DFT results

According to DFT-HSE06, a Hf atom (bonded to 5 O at 1.97 to 2.46 Å and 1 N at 2.05 Å; bonded to the added N; 0.9 Å into the amorphous HfO2 from the interface) at an O vacancy with added NH (charge +4; 1.3 Å into the amorphous In2O3 from the interface) in a stack of amorphous In$_2$O$_3$ with an amorphous HfO$_2$ overlayer (remark: one small model of the interface; includes a wider rearrangement of the stack; atoms move off their sites; the passivant doesn't stay bonded at the defect) has an intrinsic-atomic-orbital (IAO) charge of Hf (ground state) of 1.52 e. According to DFT-HSE06, a Hf atom (bonded to 5 O at 2.02 to 2.17 Å and 1 H at 2.24 Å; bonded to the added H; 0.3 Å into the amorphous HfO2 from the interface) at an O vacancy with added 2 H (charge +2; 0.1 Å into the amorphous InGaZn4O7 from the interface) in a stack of amorphous InGaZn$_4$O$_7$ with an amorphous HfO$_2$ overlayer (remark: one small model of the interface; includes a wider rearrangement of the stack) has an intrinsic-atomic-orbital (IAO) charge of Hf (ground state) of 1.48 e. At the DFT-HSE06 level, a Hf atom (bonded to 6 O at 2.02 to 2.32 Å and 1 Hf at 3.73 Å; 2.1 Å from the defect's centre; 1.4 Å into the monoclinic HfO2 from the interface) at an O vacancy (charge 0; 1.8 Å into the monoclinic HfO2 from the interface) in a stack of monoclinic HfO2(001) on amorphous SiO2 (remark: one small model of the interface) shows an intrinsic-atomic-orbital (IAO) charge of Hf (ground state) of 1.35 e. According to DFT-HSE06, a Hf atom (bonded to 1 H at 1.98 Å and 7 O at 2.06 to 2.26 Å; bonded to the added H; 4.0 Å into the orthorhombic Hf0.5Zr0.5O2 from the interface) at interstitial H (charge -1; 4.1 Å into the orthorhombic Hf0.5Zr0.5O2 from the interface) in a stack of orthorhombic Hf$_{0.5}$Zr$_{0.5}$O$_2$(100) film on an amorphous SiO$_2$ substrate (remark: one small model of the interface; the alloy is an ordered stand-in) has an intrinsic-atomic-orbital (IAO) charge of Hf (ground state) of 1.41 e. According to DFT-HSE06, a Hf atom (bonded to 5 O at 1.97 to 2.18 Å; 4.4 Å into the amorphous HfO2 from the interface) in a stack of amorphous InGa$_3$Zn$_2$O$_8$ with an amorphous HfO$_2$ overlayer (remark: one small model of the interface) has an intrinsic-atomic-orbital (IAO) charge of Hf (ground state) of 1.54 e. At the DFT-HSE06 level, a Hf atom (bonded to 5 O at 1.99 to 2.14 Å; 2.6 Å into the amorphous HfO2 from the SiO2/HfO2 interface nearest the channel's lower face) in a stack of Al-doped HfO$_2$/SiO$_2$ bilayer on the Si(001) substrate (remark: one small model of the interface) shows an intrinsic-atomic-orbital (IAO) charge of Hf (ground state) of 1.59 e.